formula	symmetry	theory	result
EuZn2Sn2	P21/m	DFT-r2SCAN	N(E_F) including spin-orbit coupling 0.21 per eV per atom
CaPt8P2	C2/m	DFT-r2SCAN	N(E_F) including spin-orbit coupling 0.44 per eV per atom; cohesive energy with SOC 5.14 eV per atom
CoIr2Pd	R-3m	DFT-r2SCAN	N(E_F) including spin-orbit coupling 1.16 per eV per atom
Hf6BAs2	P-62m	DFT-r2SCAN	N(E_F) including spin-orbit coupling 0.24 per eV per atom
ScZrCu2Sn2	P3m1	DFT-r2SCAN	N(E_F) including spin-orbit coupling 0.43 per eV per atom
Ni2PtSn	Fm-3m	DFT-r2SCAN	N(E_F) including spin-orbit coupling 0.57 per eV per atom
WNi2RhPt2	Pmc21	DFT-r2SCAN	N(E_F) including spin-orbit coupling 0.83 per eV per atom; cohesive energy with SOC 5.51 eV per atom
Ba5Sn2Bi5	C2/m	r2SCAN+rVV10	N(E_F) including spin-orbit coupling 0.34 per eV per atom
La3CSb	P63/mmc	r2SCAN+rVV10	N(E_F) including spin-orbit coupling 0.69 per eV per atom
Ba2Bi	I4/mmm	r2SCAN+rVV10	N(E_F) including spin-orbit coupling 0.41 per eV per atom
MgAgAu2	Fm-3m	DFT-r2SCAN	N(E_F) including spin-orbit coupling 0.27 per eV per atom
Th3PbC2	P63/mmc	DFT-r2SCAN	N(E_F) including spin-orbit coupling 0.46 per eV per atom
Y8GaGe3Te4	R-3m	r2SCAN+rVV10	N(E_F) including spin-orbit coupling 0.39 per eV per atom
Zr2Pt2Al	P4/mbm	DFT-r2SCAN	N(E_F) including spin-orbit coupling 0.55 per eV per atom; cohesive energy with SOC 6.05 eV per atom
GeSbS	C2/m	r2SCAN+rVV10	N(E_F) including spin-orbit coupling 0.17 per eV per atom
Ba2IrAgC	P4/mmm	DFT-r2SCAN	N(E_F) including spin-orbit coupling 0.46 per eV per atom
BaHf2N3	Immm	DFT-r2SCAN	N(E_F) including spin-orbit coupling 0.26 per eV per atom
CeAuGe	P63mc	DFT-r2SCAN	N(E_F) including spin-orbit coupling 0.22 per eV per atom
PdCuAu4	C2/m	DFT-r2SCAN	N(E_F) including spin-orbit coupling 0.28 per eV per atom
HfTaNi4	Imma	DFT-r2SCAN	N(E_F) including spin-orbit coupling 0.38 per eV per atom; cohesive energy with SOC 5.67 eV per atom
Ni3Pt2Au	P4/mmm	DFT-r2SCAN	N(E_F) including spin-orbit coupling 1.06 per eV per atom
Y3InTe	P21/m	r2SCAN+rVV10	N(E_F) including spin-orbit coupling 0.55 per eV per atom
BaAgTe2S4	I-42m	r2SCAN+rVV10	N(E_F) including spin-orbit coupling 0.28 per eV per atom
HfTi3Sb2As2	P3m1	DFT-r2SCAN	N(E_F) including spin-orbit coupling 0.37 per eV per atom